DFT-PBEsol gives the vanadium molybdenum boride V₃MoB₄ in Pm, #6 a N(E) within ~0.4 eV of EF of 0.381 states/eV per atom, a G_Hill of 234.5 GPa, an E_VRH of 558.0 GPa, a highest Γ-point phonon frequency of the simulation cell of 764.3 cm^-1, a ΔH_mix relative to VB (Pnma) and MoB (Pnma) of -15.32 meV per atom and a Hill-averaged Poisson ratio of 0.190.
PET-MAD-S 1.6+D3(BJ) (machine-learned potential) predicts that a (112̄0) slab of radium tin fluoride RaSnF₆ in R3̄, #148 (t_film = 11.3 Å) has a surface energy per unit area of 0.5 J/m2.
DFT-PBEsol predicts that a neutral As-site vacancy (V_As) in In₄NP₂As in Amm2, #38 (32-atom supercell, referenced to the pure elements) has a defect formation energy of 0.8 eV.
DFT-r2SCAN gives the (100) surface of Mg8Bi in I4/mmm (19.4 Å film) (remark: doubtful) a N(E) within ~0.2 eV of EF of 0.371 states/eV per atom.
r2SCAN+D3(BJ)-ATM predicts that a two-dimensional crystal of HfPtSe₂Te₂ in Cm, #8 (2-layer) (remark: doubtful) has an electron affinity χ of 4.9 eV.
HISS+SOC predicts that a (110)-cut slab of Ta-Au-Cu compound TaAu₂Cu (thickness ~8 Å, Pd replacing the outermost Au atoms) (remark: doubtful) has a N(E) within ~0.2 eV of EF of 0.472 states/eV per atom.
SOGGA11 predicts that Co substituting for Cu (Co_Cu) in Cu-Al compound CuAl₇ in P4/mmm, #123 (1-in-4 replacement) (remark: doubtful: it includes the strain energy of another functional's geometry) has a substitution energy E_sub of -0.6 eV.
DFT-r2SCAN gives a (100) slab of zirconium palladium selenide Zr₂PdSe₆ in C2/m, #12 (t_film = 9.9 Å) an ionization energy of 5.1 eV.
DFT-PBEsol predicts that Co3PdFe in Cmcm has a magnetic moment of 1.6 μ_B/atom.
optB88-vdW gives a (001) slab of Zr-Au-Zn compound Zr₃Au₂Zn₄ in C2/m, #12 (t_film = 21.0 Å) (remark: doubtful: it includes the strain energy of another functional's geometry) a surface energy per unit area of 1.7 J/m2.
DFT-r2SCAN gives the (112̄0) InGa₄As₃Sb₂ surface in R3m, #160 (t_film = 4.2 Å) a surface energy per unit area of 0.5 J/m2.
DFT-r2SCAN gives the Ca-Cu-Zn compound CaCu₂Zn₂ in I4/mmm, #139 a unit-cell edge length a of 4.105 Å and a c-axis length of 10.26 Å.
DFT-PBEsol gives the La-Zn-In compound LaZn₃In in C2/m, #12 a unit-cell edge length a of 6.170 Å, a b of 10.74 Å and a c-axis length of 6.153 Å.
PBEsol+D3(BJ) gives the calcium zinc arsenide CaZnAs in C2/m, #12 (remark: doubtful: it includes the strain energy of another functional's geometry) an enthalpy of formation of -0.7 eV atom⁻¹.
DFT-r2SCAN predicts that Li₂HgHF₆ in C2/m, #12 has a unit-cell edge length a of 5.582 Å, a b of 8.557 Å and a c-axis length of 4.503 Å.
DFT-PBEsol gives a neutral Si-site vacancy (V_Si) (site 2 of 6) in Si₅C in P4̄m2, #115 (supercell of 48 atoms, under carbon-rich conditions) (remark: doubtful) a defect formation energy of 2.0 eV.
DFT-r2SCAN predicts that vanadium substituting for Mo (next to 6 Mo and 2 Nb) in Nb-W-Mo compound NbW₃Mo₈ in Cmmm, #65 (12.5% V substitution) has a N(E) within ~0.4 eV of EF of 0.505 states/eV per atom.
DFT-PBEsol predicts that the Co-Cu compound CoCu₃ in P6̄m2, #187 has a N(E) within ~0.2 eV of EF of 0.638 states/eV per atom, an average Fermi velocity of 4.425 10⁵ m/s, a spin polarisation in the vicinity of the Fermi level of -46.18 %, a G_Hill of 65.53 GPa, an E_VRH of 175.4 GPa and an elastic stiffness constant C11 of 287.1 GPa.
DFT (LDA) gives Y4CS2 in Cmmm a N(E) within ~0.4 eV of EF of 0.557 states/eV per atom.
PET-OMat-S+D3(BJ) (machine-learned potential) predicts that Cu2In2TeSeS2 in P1 has a polycrystalline transverse sound velocity of 1.931 km/s and a Debye characteristic temperature from elastic data of 224.8 K.
DFT-r2SCAN predicts that Co substituting for Si (Co_Si) in wurtzite-stannite Cu₂CdSiS₄ (1-in-4 replacement) has a computed maximum bandgap in the neighbourhood of the Fermi energy of 0.633 eV and a computed electronic gap between occupied and empty levels of 0.000 eV. As measured, undoped Cu2CdSiS4 (orthorhombic, Pmn21) has a band gap of 2.45 eV.
DFT-r2SCAN predicts that a neutral Zr antisite on the Cr site (Zr_Cr) in zirconium titanium chromium carbide ZrTi₃CrC₅ in R3m, #160 (40-atom supercell, referenced to the pure elements) has a defect formation energy of -2.5 eV.
DFT-r2SCAN gives the (100) ordered GaAs₀.₅Sb₀.₅ surface in Pmn2₁, #31 (t_film = 4.2 Å) a surface energy per unit area of 0.5 J/m2.
DFT-PBEsol predicts that the (101̄0) cesium manganese bromide surface in P6₃/mmc, #194 (t_film = 19.6 Å) (remark: not the ground state) has a surface energy per unit area of 0.1 J/m2.